DFT results

compound  symmetry  case  method  remark  result
surface reaction CF(a) → C(a) + F(a) on the Cu(111) facet  -  -  harmonic transition-state theory on r2SCAN+rVV10//rev-vdW-DF2  the same calculation in rev-vdW-DF2 missed its lab check on barriers  log10 kf(200 °C) in s⁻¹ -4.1; log10 kf(300 °C) in s⁻¹ -1.0; log10 kf(400 °C) in s⁻¹ 1.1; 300 °C reverse rate constant per site at unit coverages, log10(k/s⁻¹) 1.9
the gas-phase dissociative ionization e⁻ + HfF4(PH3) → HfF3(PH3)⁺ + F + 2 e⁻  -  -  ωB97M-V//ωB97X-D3(BJ)  not checked against measurements  0 K thermochemical threshold energy 13.04 eV
rock salt AlN with Gd on 25% of the cation sites  -  stress-free, one quasi-random Al36Gd12N48 cell  r2SCAN+rVV10  not checked against measurements  a 4.380 angstrom
a-InGaZnO4 (cooling rate 3 K/ps)  -  Ga atom (bonded to 4 O; 3.83 Å from the defect) at an O vacancy (charge +2; the missing O was bonded to 1 In and 2 Ga; nearest metals Ga at 2.2 Å, In at 2.5 Å, Ga at 2.7 Å, Ga at 3.2 Å and In at 3.7 Å)  LAK on r2SCAN geometries  such values missed their lab check; a learned potential made the glass; includes a lasting rearrangement of the glass  nuclear quadrupole coupling constant C_Q of ⁷¹Ga -23.3 MHz
organosilicate glass (SiCOH) with CH3/Si = 1/3 (Si30C10O55H30 model)  -  reaction Si-O + H2O → Si-OH + H-O of one molecule with one Si-O bond, lowest value found among bonds of this type  rev-vdW-DF2 on r2SCAN+rVV10 geometries  barely checked against measurements; the glass is a bond-switching model; probably about 0.2 eV too low, to judge by coupled cluster on molecules  saddle-point energy (isolated molecule + pristine glass taken as zero) 0.56 eV
adsorbate-free Mo(110)  -  N atom (in C5H15N2Si; bonded to 2 C and Si) of reacted SiMe2(NMe2)2 (split into C5H15N2Si (on Mo) and CH3 (on Mo)), at a coverage of 0.89/nm²  r2SCAN on r2SCAN+rVV10 geometries  other products may be lower; the hole is probably overscreened in this small cell  Bader charge on N in the core-hole state, including the charge of the hole -1.31 e; increase in the adsorbate's Bader electron population with the core hole (an overestimate of the charge transfer) 0.60
gaseous Zr(iPr)(OMe)3  -  -  PBE0-D3(BJ)  -  dipole moment 1.81 D; ε_HOMO -6.06 eV; calculated energy difference between the LUMO and the HOMO 5.72 eV; ZPE correction to the electronic energy 565.8 kJ/mol; S⦵(298 K) 571 J/(mol K); strongest IR band position (harmonic) 1208 cm-1
one added water molecule (whole or as two hydroxyls) in amorphous In-Ga-Zn oxide (In:Ga:Zn = 1:1:2)  -  -  HSE06 (relaxed in HSE06)  a learned potential made the glass; not checked against measurements, and a related check on crystals missed  standard deviation over sites beside voids of the energy as two hydroxyls less that as the whole molecule 0.32 eV
NH3(ads) → NH2(ads) + H(ads) on HfSi(210) (Si termination, b < c < a setting)  -  -  rev-vdW-DF2  not checked against measurements  reaction energy for separately adsorbed reactants and products 0.23 eV
wurtzite-structure Al0.75Sc0.25N with 2.08% of its cation sites occupied by Y  -  fully relaxed, one Al35Sc12YN48 SQS, uniform switching through the layered hexagonal (P6_3/mmc) structure  r2SCAN+rVV10  not checked against measurements  ΔEsw (switching barrier) 122.8 meV per formula unit; reaction energy of polarization switching, E_final − E_initial, without dopant rearrangement 8.6 meV per formula unit
gaseous InCl2(NHtBu)  -  name: (tert-butylamido)dichloroindium  ωB97M-V//ωB97X-D3(BJ)  -  N 2p character of the orbital vacated on vertical ionization 75 %; C 2p character of the orbital vacated on vertical ionization 10 %; root-mean-square radius of the orbital emptied on vertical ionisation 1.6 angstrom
Si(001)-(2×1)-Cl surface  -  reaction SiH2(g) + Cl* → SiH2Cl* (insertion in a surface bond) at a surface Si atom, 2.36 nm² supercell  r2SCAN+rVV10  -  new Si-Si bond length in the product 2.36 angstrom; formed Si-Cl bond length in the final state (FS) 2.04 angstrom
fluorinated α-Al2O3(0001), with 15.3 F per nm²  -  reaction Al* + 3 F* + H2O(g) → Al vacancy + AlF2(OH)(g) + HF(g) at a top Al atom (originally bonded to 3 O and 3 F), 1.37 nm² cell  ωB97M-V//r2SCAN+rVV10  r2SCAN+rVV10 missed its lab check on which materials etch  overall reaction energy per removed atom 5.10 eV
wurtzite GaN  P63mc  interstitial H, charge +1, atom: N with 1 H at 1.01 Å and 3 Ga at 1.95 Å, 1.0 Å from the defect  HSE06 ΔSCF on r2SCAN geometries  such values missed their lab check  N 1s core-level binding energy shift from the defect-free crystal 1.33 eV
gaseous MoO2Cl2(NHMe2)  -  name: dichloro(dimethylamine)dioxomolybdenum  ωB97X-D3(BJ)  -  max. bond angle Cl-Mo-N 167 °; smallest ∠(Cl–Mo–O) 102 °; max. bond angle Cl-Mo-O 125 °; smallest ∠(N–Mo–O) 83 °; max. bond angle N-Mo-O 86 °; bond angle ∠(O–Mo–O) 109 °
α-cristobalite SiO2(101) surface with 4.9 single silanol groups per nm²  -  band of the rock of CH3 bonded to N (mixed with the C-C stretch of CH bonded to two C and Hf; the 2nd highest in wavenumber of 3 such; 3 modes per cell) at the reacting site after the step O-H* + HfCp(NMe2)3 → O-Hf(C5H5)(NMe2)2* + HNMe2, 1.6 nm² surface cell  r2SCAN+rVV10  such values missed their lab check in r2SCAN+rVV10; the product may have lower forms  harmonic vibrational frequency (intensity-weighted average) 1159 cm-1; harmonic freq. (deuterated, H → D) 943 cm-1
gas-phase reaction SnH3Ph → SnH3 + Ph  -  -  a collision-limit estimate on ωB97M-V//PBE0-D3(BJ)  not checked against measurements  log10 k∞ (s⁻¹), upper bound, 200 °C -18.1; log10 k∞ (s⁻¹), upper bound, 300 °C -11.9; log10 k∞ (s⁻¹), upper bound, 400 °C -7.5
OH-terminated amorphous Ta2O5 (4.7 OH nm⁻²)  -  reaction O-H* + HfCl4 → O-HfCl3* + HCl at a full inhibitor layer of (dimethylamino)trimethylsilane (bound by SiMe3(NMe2) + H* → SiC3H9* + C2H7N; 3.9 per nm²), 1.27 nm² periodic slab, gas held at 10 Pa  transition-state theory on ωB97M-V//r2SCAN+rVV10  not checked against measurements; a higher saddle may lie on the way; an unconfirmed saddle; one patch of a glass that a learned potential made; the slab has a lower form; with estimated vibrations  log10(net TOF / s⁻¹) at 150 °C, without competing reactions -25.7; log10(net TOF / s⁻¹) at 250 °C, without competing reactions -20.9; log10(net TOF / s⁻¹) at 350 °C, without competing reactions -17.6
gas-phase dissociative ionization e⁻ + SbH2(SiMe3) → SbH2⁺ + SiMe3 + 2 e⁻  -  -  B2GP-PLYP-D3(BJ)//ωB97X-D3(BJ)  not checked against measurements  0 K thermochemical threshold energy 11.23 eV
gas-phase reaction NH3 + SiH(NH2)3 → H2 + Si(NH2)4  -  second reactant: a molecular model of a hydride on nitride; surface modeled: silicon nitride  transition-state theory with Eckart tunneling on ωB97M-V//ωB97X-D3(BJ)  not checked against measurements  log₁₀ of the second-order rate constant (cm³ molecule⁻¹ s⁻¹) in the infinite-pressure limit at 100 °C -33.0; log₁₀ of the second-order rate constant (cm³ molecule⁻¹ s⁻¹) in the infinite-pressure limit at 200 °C -29.1; log₁₀ of the second-order rate constant (cm³ molecule⁻¹ s⁻¹) in the infinite-pressure limit at 300 °C -26.5; log₁₀ of the second-order rate constant (cm³ molecule⁻¹ s⁻¹) in the infinite-pressure limit at 400 °C -24.7
ScCl3 + H2O2 → Sc(OOH)Cl2 + HCl (gas-phase protonolysis)  -  -  ωB97X-D3(BJ)  -  Sc-O bond length in the first product (bond formed by the reaction) 1.94 angstrom; Mayer bond index for the Sc-O bond formed in the first product 1.21; Hirshfeld partial charge on the Sc atom of the first product 0.67 e; length of the newly formed H–Cl bond in the second product 1.28 angstrom; H-Cl Mayer BO (bond formed, product 2) 0.99
adsorbed cyclo[C(CH2CH3)(SiCl)CHCHCHCH] on the Si-terminated CoSi2(111) surface  -  -  rev-vdW-DF2  -  net Bader charge of the adsorbate -0.93 e; ΔWF on adsorption, 1.12 nm² per adsorbate -0.54 eV; maximum harmonic vibrational wavenumber of the adsorbate 3099 cm-1
IrAl  Pm-3m  fluorine in an interstitial position, P_HF = P_H2 = 1 bar, solid solution only, compounds not considered  DFT (r2SCAN)  not checked against measurements; the real crystal is probably full of vacancies, unlike this ideal one  base-10 logarithm of the solid solubility of fluorine at 100 °C in atoms per matrix atom -68.1; base-10 logarithm of the solid solubility of fluorine at 400 °C in atoms per matrix atom -39.5; base-10 logarithm of the solid solubility of fluorine at 800 °C in atoms per matrix atom -26.2
Sc(CH3)Br2 on the Al/Sc-terminated (111) surface of Al3Sc  -  -  rev-vdW-DF2  -  net Bader charge of the adsorbate -0.50 e; ΔWF on adsorption, 1.16 nm² per adsorbate 0.09 eV; maximum harmonic vibrational wavenumber of the adsorbate 2902 cm-1
amorphous Si3N4 with 4.3×10¹⁴ cm⁻² NH2 and 4.3×10¹⁴ cm⁻² NH  -  RuO4 adsorbed on a full inhibitor layer of 2,2,6,6-tetramethyl-3,5-heptanedione (enol) (bound by Hthd + NH2* → C11H19O2* + NH3; 1.7 per nm²), surface cell area 1.16 nm²  optB88-vdW//r2SCAN+rVV10  not checked against measurements; its electronic state is in doubt; one patch of a glass that a learned potential made; the slab has a lower form  molecular ΔE_ads (negative for binding) -0.66 eV
clean Ti-terminated TiN(111) surface with an adsorbed Zn_4 cluster  -  putative global minimum, unreacted with the surface  r2SCAN+rVV10  this method missed its lab check; a larger cell may hold a lower, longer shape; the slab's magnetism may be an artefact  per-atom dissociation energy of the supported cluster into isolated adatoms 0.18 eV; E_(N−1) + E1 − EN (adsorbed clusters and isolated adatom) 0.36 eV; E_f/atom, referenced to the bulk metal -0.41 eV; energy released per atom on forming the adsorbed cluster from free gas-phase atoms (positive if exothermic) 2.10 eV; energy to split into supported clusters of 2 and 2 atoms 0.41 eV
SiO2/4H-SiC structure (polar faces) after nitridation  -  O vacancy (charge +2; 5.4 Å into the amorphous SiO2 from the interface at the Si face (0001) of 4H-SiC; nearest its centre are Si at 2.5 Å, O at 2.5 Å and O at 2.6 Å) in a stack  PBEsol on HSE06 geometries  atoms' shifts narrowly missed their lab check; one small model of the interface; atoms move off their sites  initial-state Si 2p binding energy shift due to the defect, for a single atom 2.5 Å from the defect centre 2.84 eV; initial-state O 1s binding energy shift due to the defect, for a single atom 2.5 Å from the defect centre 2.78 eV; initial-state O 1s binding energy shift due to the defect, for a single atom 2.6 Å from the defect centre 1.99 eV; defect-induced O 1s XPS binding energy shift in the initial-state approximation for the one atom of the lower-valued of 2 types located 2.7 Å from the center of the defect 1.27 eV; defect-induced chemical shift of the oxygen 1s binding energy (initial state, one atom, higher-valued of 2 environments at 2.7 Å from the defect centre) 1.59 eV; defect-induced O 1s XPS binding energy shift in the initial-state approximation for the one atom of the lower-valued of 2 types located 2.8 Å from the center of the defect 1.30 eV
unsupported 5-cation-layer ZrO2 (001) slab cleaved from the centrosymmetric orthorhombic Pbcn phase  -  bare slab, Miller indices for a 5.0 × 5.6 × 5.2 Å cell  LDA on r2SCAN+rVV10 geometries  not checked against measurements; the Pbcn crystal isn't quite a minimum  surface energy per unit area (mean of both faces) 1.75 J m-2; total energy relative to the bulk m-phase (P21/c) 814.8 meV per cation; absolute vacuum-level difference between the two surfaces 1.06 eV
the gas-phase dissociative ionization e⁻ + GaF3(OMe2) → GaF3 + Me2O⁺ + 2 e⁻  -  -  r2SCAN-D4//ωB97X-D3(BJ)  not checked against measurements  0 K thermochemical threshold energy 10.79 eV
non-crystalline In–Ga–Zn oxide with [In]:[Ga]:[Zn] = 1:3:6  -  In atom (neighbours O at 2.06, 2.11, 2.27, 2.30 and 2.54 Å; H at 2.04 Å; nearest metal Ga at 3.21 Å; 1.82 Å from the defect) at an O vacancy holding one H (charge +1; as H on metal; the missing O was bonded to 2 In, 1 Ga and 1 Zn; nearest metals In at 1.8 Å, Zn at 2.2 Å, Ga at 2.2 Å, In at 2.5 Å and Zn at 3.4 Å)  HSE06 on r2SCAN geometries  such values missed their lab check, which had only other elements; a learned potential made the glass; includes a lasting rearrangement of the glass  ¹¹⁵In NMR quadrupolar coupling parameter C_Q -312 MHz; ηQ 0.47
hexagonal La2O3  P-3m1  vacancy of O next to a vacancy of O, charge -3, spin 3/2, on the O site with 4 La at a mean 2.39 Å and the O site with 4 La at a mean 2.39 Å, about C2h symmetry, nucleus: O with 4 La at 2.35 to 2.45 Å, 4.59 Å from the atom with the most spin, mean of 2 alike  PBEsol on HSE06 geometries  the ground state is unsure; the sign means little, as η is near 1  eQV_zz/h at the ¹⁷O nucleus -0.66 MHz
the gas-phase dissociative electron attachment e⁻ + SeMe(SiH3) → Se(SiH3)⁻ + CH3  -  -  PBE0-D3(BJ)//ωB97X-D3(BJ)  not checked against measurements  0 K thermochemical threshold energy 0.02 eV